{"formula": "KLaTe2", "sg": "R-3m", "case": "Te vacancy", "xc": "r²SCAN+rVV10 with HSE06 band edges", "remark": "further charges may be stable", "zero phonon line (hole capture at charge +1) [eV]": 1.32, "relaxation energy (hole capture at charge +1) [eV]": 0.56, "mean phonon energy (hole capture at charge +1) [meV]": 14, "lower bound on the Huang Rhys factor (hole capture at charge +1)": 41.5, "classical barrier to nonradiative capture (hole capture at charge +1) [eV]": 0.25, "emission peak if radiative (hole capture at charge +1) [eV]": 0.75}
{"formula": "Y2GaTe", "sg": "Cmcm, no. 63", "case": "(010)-oriented surface, Te-terminated, with Y beneath", "xc": "r²SCAN+rVV10", "surface energy [J/m2]": 0.42}
{"formula": "Ba6SrZr(BO3)6", "sg": "R-3, no. 148", "case": "barium vacancy (V_Ba)", "xc": "r²SCAN with HSE06 band edges", "remark": "further charges may be stable", "transition level above valence band (-1/-2) [eV]": 1.90, "transition level below conduction band (-1/-2) [eV]": 3.98}
{"formula": "Ba3Co10O17", "sg": "R-3m, no. 166", "case": "neutral oxygen vacancy (V_O), 9e site (0.5, 0, 0), under O-rich conditions", "xc": "r²SCAN+U", "unrelaxed formation energy [eV]": 1.81, "change of net moment [μB]": 1.3}
{"formula": "Y2CuO4", "sg": "Cmce, no. 64", "case": "(111)-oriented surface, O-terminated, with 2 Cu beneath and, on the other side, terminated by 2 O, with 2 Y beneath", "xc": "DFT (r2SCAN)", "mean surface energy [J/m²]": 1.26, "filled surface states above valence top [eV]": 0.19, "empty surface states below conduction bottom [eV]": 0.15, "mean tensile surface stress averaged over directions [N/m]": 2.2}
{"formula": "Rb2AgNbS4", "sg": "Fddd, no. 70", "case": "silver vacancy (V_Ag)", "xc": "hybrid DFT (HSE06)", "transition level above valence band (+1/-1) [eV]": 0.76, "transition level below conduction band (+1/-1) [eV]": 2.38}
{"formula": "h-BN", "sg": "P63/mmc", "case": "(0001) surface, ending in BN over BN", "xc": "r²SCAN+rVV10", "surface energy [J/m2]": 0.20}
{"formula": "Ba4In2O7", "sg": "Cmcm, no. 63", "case": "(021)-oriented surface, terminated by a half-occupied layer of In, with Ba beneath", "xc": "r²SCAN+rVV10", "outer atoms move out from slab middle (In) [Å]": -0.65}
{"formula": "double perovskite Ca2FeWO6", "sg": "P21/c", "case": "Ca and Fe on each other's sites, charge: 0", "xc": "r²SCAN+U", "energy to exchange two nearby atoms [eV]": 1.26}
{"formula": "AgZnInSe3", "sg": "Cm", "case": "In vacancy", "xc": "r²SCAN+rVV10 with HSE06 band edges", "remark": "further charges may be stable", "unpaired electrons (charge +1)": 0.00, "unpaired electrons (charge -2)": 1}
{"formula": "Na2UF6", "sg": "P-3, no. 147", "case": "(10-10)-oriented surface, terminated by a half-occupied layer of Na, with 2 F beneath, from the bulk band edges", "xc": "hybrid DFT (HSE06)", "electron affinity [eV]": 2.24}
{"formula": "fluorite-type mercury difluoride", "case": "(110)-oriented surface, HgF2-terminated, with HgF2 beneath", "xc": "DFT (r2SCAN)", "surface energy [J/m2]": 0.52}
{"formula": "FeTaTe3", "sg": "P21/m", "case": "(101) surface, ending in Te over Te and Ta", "xc": "r²SCAN+rVV10", "work function [eV]": 5.01}
{"formula": "scheelite-type YVO4", "sg": "I41/a", "case": "self-trapped electron", "xc": "DFT (r2SCAN)", "trapping energy [eV]": 0.64, "level below conduction band [eV]": 1.49, "distortion energy [eV]": 0.85, "hopping barrier [eV]": 0.25}
{"formula": "SrLaPS", "sg": "R3m, no. 160", "case": "(11-20)-oriented surface, SrLaPS-terminated, with SrLaPS beneath", "xc": "r²SCAN+rVV10", "filled surface states above valence top [eV]": 0.36, "tensile surface stress averaged over directions [N/m]": 0.6}
{"formula": "pyrite-type platinum diarsenide", "case": "pair of As_Pt and Pt_As antisite defects, charge: 0", "xc": "DFT (r2SCAN)", "energy to exchange two nearby atoms [eV]": 4.40}
{"formula": "Mg2CdSe3", "sg": "Cc, no. 9", "case": "magnesium-on-cadmium antisite (Mg_Cd), at the allowed chemical potentials that minimize its formation energy", "xc": "r²SCAN+rVV10 with HSE06 band edges", "formation energy with Fermi level at valence band top (charge +2) [eV]": 0.78, "formation energy with Fermi level at valence band top (charge 0) [eV]": 0.03}
{"formula": "Ho2Al", "sg": "Pnma, no. 62", "case": "(100)-oriented surface, Ho-terminated, with Al beneath", "xc": "DFT (r2SCAN)", "work function [eV]": 3.44}
{"formula": "ordered Sr3BiAs0.5P0.5", "sg": "P21/c, no. 14", "case": "(001)-oriented surface, terminated by a half-occupied layer of Sr2Bi2, with 2 Sr beneath, from the bulk band edges", "xc": "r²SCAN+rVV10", "ionization energy [eV]": 3.81}
{"formula": "beta1-Cu3Al", "sg": "Fm-3m, no. 225", "case": "dilute solid solution of palladium", "xc": "DFT (r2SCAN)", "remark": "it replaces Cu", "heat of solution at saturation [eV]": 0.32, "change of volume [Å³ per solute atom]": 3.7}
{"formula": "Zn0.125Cu0.875WO4", "sg": "P2/c", "case": "random alloy", "xc": "DFT (r2SCAN)", "remark": "The cell didn't keep the structure that is given, since it was strained by 7%, so its values are those of a distorted form", "mean lengths of the given structures bonds (Zn–O) [Å]": 2.15, "mean lengths of the given structures bonds (Cu–O) [Å]": 2.11}
{"formula": "strontium zincate", "sg": "Pnma, no. 62", "case": "oxygen vacancy (V_O), on the 4c site with fractional coordinates (0.05, 0.25, 0.74)", "xc": "r²SCAN with HSE06 band edges", "remark": "further charges may be stable", "unpaired electrons (charge +2)": 0.00, "unpaired electrons (charge +1)": 1, "unpaired electrons (charge 0)": 0.00}
{"formula": "Ga3O3(PO4)", "sg": "R3m", "case": "Mg on Ga's site", "xc": "hybrid DFT (HSE06)", "remark": "further charges may be stable", "transition level above valence band (0/-1) [eV]": 1.14, "transition level below conduction band (0/-1) [eV]": 4.29}
{"formula": "Tl4Ta2S11", "sg": "P-1, no. 2", "case": "(001)-oriented surface, Tl-terminated, with S beneath, from the bulk band edges", "xc": "r²SCAN+rVV10", "electron affinity [eV]": 3.63}